{"formula": "amorphous multicomponent oxide with In, Ga and Zn cations in a mole ratio of 2:1:3", "case": "Zn atom (bonded to 4 O and 1 H; to 5 O without the defect; 2.15 Å from the defect) at an O vacancy holding one H (charge -1; as H on metal; the missing O was bonded to 1 In and 3 Zn; nearest metals Zn at 2.0 Å, Zn at 2.2 Å, In at 2.2 Å, Zn at 2.4 Å and Zn at 3.2 Å)", "xc": "HSE06 on r2SCAN geometries", "remark": "such values missed their lab check; a learned potential made the glass; it may ionize in a larger cell; metals trap two of the electrons, and in HSE06 such forms are almost never as stable as charge +1", "⁶⁷Zn quadrupole coupling constant (C_Q) [MHz]": -25.9}
{"formula": "monoclinic ZrO2", "sg": "P21/c", "case": "N on O's site next to Nb on Zr's site, charge -1, spin 1/2, on the O site with 4 Zr at a mean 2.21 Å, about C1 symmetry, nucleus: Zr with 6 O at 2.07 to 2.31 Å and 1 N at 2.19 Å, 3.34 Å from the atom with the most spin", "xc": "r2SCAN on HSE06 geometries", "remark": "hardly checked against measurements for such a metal; the isotropic part lacks core polarization; in a test radical the isotropic part was over 25% off the all-electron value", "⁹¹Zr dipolar hyperfine term T (A∥ = a_iso + 2T) [MHz]": -0.91}
{"formula": "Cp/Pt(111)", "xc": "rev-vdW-DF2", "q_Bader(ads) [e]": 0.13, "ΔΦ_ads at an area of 1.29 nm² per adsorbate [eV]": -0.98, "highest harmonic vibrational frequency of the adsorbate [1/cm]": 3100}
{"formula": "gas-phase proton-transfer reaction Al(NH2)2Cl + NH3 → Al(NH2)3 + HCl", "xc": "ωB97M-V//ωB97X-D3(BJ)", "heat of reaction ΔH at 298 K [kJ mol⁻¹]": 79.1, "Gibbs free energy of reaction at 100 °C and 1 bar [kJ mol⁻¹]": 80.3, "Gibbs free energy of reaction at 200 °C and 1 bar [kJ mol⁻¹]": 80.6, "Gibbs free energy of reaction at 300 °C and 1 bar [kJ mol⁻¹]": 80.8, "Gibbs free energy of reaction at 400 °C and 1 bar [kJ mol⁻¹]": 80.8}
{"formula": "one extra Ir atom in a BPSG network with three B and two P to every 14 Si", "case": "charge state +2, EF at midgap, averaged over the lowest-energy site of each cell", "xc": "DD-PBE0 on r2SCAN geometries", "remark": "not checked against measurements; the glass is a bond-switching model", "incorporation energy relative to an isolated Ir atom [eV]": -1.03}
{"formula": "amorphous In-Ga-Zn oxide (In:Ga:Zn = 1:3:6)", "case": "O atom (bonded to 1 In, 2 Ga and 1 Zn at 1.88 to 2.23 Å), defect-free, quenched sample 6", "xc": "HSE06 on r2SCAN geometries", "remark": "such values missed their lab check; a learned potential made the glass", "¹⁷O quadrupolar coupling constant C_Q [MHz]": -1.67}
{"formula": "MgO", "sg": "Fm-3m", "case": "B on Mg's site next to Li on Mg's site, charge 0, atom: B with 3 O at 1.40 to 1.43 Å, 2 Mg at 2.41 Å and 1 Li at 2.43 Å, part of the defect", "xc": "PBEsol ΔSCF on r2SCAN geometries", "remark": "such values missed their lab check, which had only other elements", "B 1s core-level shift with respect to B_Mg in the +1 charge state [eV]": -0.61}
{"formula": "SiO2(101) (α-cristobalite, 4.9 single silanols/nm²)", "case": "band of the bend of OH bonded to Si (the lower in wavenumber of 2 such; one mode per cell) at the reacting site after the step O-HfCl3* + iPrOH → O-HfCl2(OiPr)* + HCl (earlier: HfCl4 binds at O-H and loses Cl as HCl), slab model with a cell area of 1.6 nm²", "xc": "PBEsol", "remark": "such values missed their lab check in r2SCAN+rVV10; another conformer than in r2SCAN+rVV10; the product may have lower forms", "band position (harmonic approximation) [1/cm]": 873}
{"formula": "c-boron nitride", "case": "Mn interstitial defect, lowest-energy structure on the migration pathway", "xc": "PBEsol", "remark": "a rival form or path lies close; not checked against measurements", "V_rel (q = +2, EF = VBM) [Å3]": 14.9, "relaxation volume in charge state +2 with the Fermi level at the conduction band minimum [Å3]": 15.8}
{"formula": "a single H adatom on Rh(110)", "xc": "transition-state theory on PBEsol", "remark": "the same calculation in r2SCAN+rVV10 missed its lab check on barriers; only a scale, as the barrier is under 3 kT", "adatom hop rate per path along the easy diffusion direction at 250 °C [s⁻¹]": 1.2e+12, "adatom hop rate per path along the easy diffusion direction at 400 °C [s⁻¹]": 2.1e+12}
{"formula": "Ge(111), with one H on each top Ge atom", "case": "reaction Ge-H* + ZnEt2 → Ge-ZnEt* + C2H6 (ligand exchange on a hydrogen-ended surface), 1.25 nm² cell", "xc": "RPBE//r2SCAN+rVV10", "remark": "not checked against measurements", "adsorption energy prior to reaction, negative for binding [eV]": 0.35, "E_rxn (separated products vs. separated reactants) [eV]": -1.08, "energy of the adsorbed products relative to the separated reactants, before desorption [eV]": -0.78, "E_des (product) [eV]": -0.30}
{"formula": "2H-tungsten diselenide", "case": "substitutional P impurity at the Se site, net magnetization 1 μB (q = 0), 0 μB (q = -1)", "xc": "HSE06", "remark": "such energies were too low in their lab check", "vertical photoluminescence energy for electron capture at charge 0 [eV]": 1.28, "vertical optical transition energy for electron ionization at q = -1 [eV]": 1.34, "vertical PL energy, valence band hole captured by the defect at q = -1 [eV]": 0.10, "vertical absorption energy for exciting a valence band electron to the defect at charge 0 [eV]": 0.16}
{"formula": "rhodium aluminide (RhAl)", "sg": "Pm-3m, #221", "case": "Fe diffusion by exchange with a vacancy, Rh-substitutional, in a pair with V_Rh, rich limits at Δμi = 0 or zero vacancy formation energy, whichever is reached first, without other compounds", "xc": "PBEsol on r2SCAN geometries", "remark": "the same calculation in r2SCAN missed its lab check; an upper bound; diffusion in real samples may be far faster", "Q with thermal equilibrium vacancies (Rh-rich limit) [eV]": 5.92, "Q with thermal equilibrium vacancies (Al-rich limit) [eV]": 3.99}
{"formula": "the reaction AlH(CH3)2* → Al(CH3)2* + H* on Al/Ir-terminated IrAl(110) precovered with 15.6 Ir per nm²", "case": "1.02 nm² cell", "xc": "RPBE//rev-vdW-DF2", "remark": "this method puts whole depositions too far uphill; a bond is so stretched that an adsorbate may be little more than its pieces; a pose with a barely broken bond is lower; an adsorbed state may be short-lived; it may split as it lands", "reaction energy with each species adsorbed separately [eV]": -0.08}
{"formula": "dimolybdenum carbide (Mo2C)", "sg": "Pbcn, #60", "case": "Os diffusion by exchange with a vacancy, replacing molybdenum, paired with a molybdenum vacancy, with a < c < b", "xc": "PBEsol on r2SCAN geometries", "remark": "not checked against measurements; activation energies built on it missed their lab check", "migration energy in the (010) plane [eV]": 2.83, "Em (3D), upper bound [eV]": 3.04, "energy of the highest solute–vacancy exchange transition state above the lowest-energy solute–vacancy pair [eV]": 2.59}
{"formula": "initially bare TiN(100), then modified (N replaced by 3 Cl: 2.8 per nm²)", "case": "recoil ejection of TiCl2 from the surface, kick along the outward normal to the group TiCl2 as a whole with ligands that it shared with its neighbours, which has 3 Ti-N and 5 Cl-Ti bonds to the surface and whose Ti lies 2.69 Å below the highest atom, 0.71 nm² cell at 0 K, one trajectory after a recoil of 11.29 eV", "xc": "r2SCAN molecular dynamics", "TiCl2 height at 133.52 fs relative to its initial position [angstrom]": 3.54, "TiCl2 height at 161.01 fs relative to its initial position [angstrom]": 4.04, "TiCl2 height at 191.89 fs relative to its initial position [angstrom]": 4.53, "TiCl2 height at 227.66 fs relative to its initial position [angstrom]": 5.03, "TiCl2 height at 269.77 fs relative to its initial position [angstrom]": 5.53, "TiCl2 height at 320.02 fs relative to its initial position [angstrom]": 6.02}